Simulation summary

We ran HSEsol on tetragonal SrRu2As2 (space group I4/mmm) and found that its theoretical density is 7.81 g/cm³ and its decomposition energy (negative if stable) is -149 meV atom⁻¹.

When CuZnI3 (space group Cm) is calculated with r2SCAN+rVV10, the theoretical density is 5.30 g/cm³, the decomposition energy (negative if stable) is 20 meV atom⁻¹ and the E_coh is 2.49 eV/atom.

We ran r2SCAN on NiMnO2 (space group R-3m) and found that its theoretical density is 6.18 g/cm³, its decomposition energy (negative if stable) is 74 meV atom⁻¹ and its E_coh is 4.93 eV/atom.

When orthorhombic Sr3Ca2Si5 (space group Cmcm) is calculated with r2SCAN, the theoretical density is 3.08 g/cm³, the decomposition energy (negative if stable) is 11 meV atom⁻¹, the E_coh is 3.85 eV/atom and the electronic DOS g(E_F) is 0.31 per eV per atom.

When tetragonal ZnMnGa4Se8 (space group P-4) is calculated with r2SCAN+rVV10, the theoretical density is 5.06 g/cm³, the decomposition energy (negative if stable) is 1 meV atom⁻¹ and the E_coh is 3.54 eV/atom.

We ran r2SCAN+U on monoclinic Sr9ZnO10 (space group C2/m) (without spin polarization) and found that its theoretical density is 4.89 g/cm³.

We ran PBE on rhombohedral Nb3Mo3Rh2 (space group R32) and found that its theoretical density is 9.83 g/cm³, its decomposition energy (negative if stable) is 74 meV atom⁻¹, its E_coh is 6.58 eV/atom and its electronic DOS g(E_F) is 1.28 per eV per atom.

When monoclinic BaSb2O4 (space group C2/c) is calculated with r2SCAN, the theoretical density is 5.66 g/cm³, the decomposition energy (negative if stable) is 62 meV atom⁻¹ and the E_coh is 4.56 eV/atom.

We ran r2SCAN on tetragonal Ba2HfO4 (space group I4/mmm) and found that its theoretical density is 7.34 g/cm³, its decomposition energy (negative if stable) is -10 meV atom⁻¹ and its E_coh is 6.54 eV/atom.

When rhombohedral CaGe3Br8 (space group R-3m) is calculated with r2SCAN+rVV10, the theoretical density is 4.16 g/cm³, the decomposition energy (negative if stable) is 17 meV atom⁻¹ and the E_coh is 3.17 eV/atom.

When orthorhombic SrIrGa (space group Imma) is calculated with r2SCAN, the theoretical density is 9.79 g/cm³, the E_coh is 4.36 eV/atom and the electronic DOS g(E_F) is 0.50 per eV per atom.

We ran r2SCAN on hexagonal Sc3IrPt2Sn3 (space group P-62m) and found that its theoretical density is 10.27 g/cm³, its decomposition energy (negative if stable) is -13 meV atom⁻¹, its E_coh is 5.52 eV/atom and its electronic DOS g(E_F) is 0.32 per eV per atom.

When tetragonal CsRh2As2 (space group I4/mmm) is calculated with r2SCAN+rVV10, the theoretical density is 6.92 g/cm³, the decomposition energy (negative if stable) is -138 meV atom⁻¹, the E_coh is 4.43 eV/atom and the electronic DOS g(E_F) is 0.28 per eV per atom.

When monoclinic AgAsI2F6 (space group P2/m) is calculated with r2SCAN, the theoretical density is 4.23 g/cm³, the decomposition energy (negative if stable) is 0 meV atom⁻¹ and the E_coh is 3.02 eV/atom.

When rhombohedral Na2AcCmPo4 (space group R-3m) is calculated with r2SCAN, the theoretical density is 7.52 g/cm³, the decomposition energy (negative if stable) is 10 meV atom⁻¹ and the E_coh is 3.59 eV/atom.

We ran r2SCAN on CsNaCrN2 (space group C2/m) and found that its theoretical density is 4.27 g/cm³, its decomposition energy (negative if stable) is 32 meV atom⁻¹ and its E_coh is 3.41 eV/atom.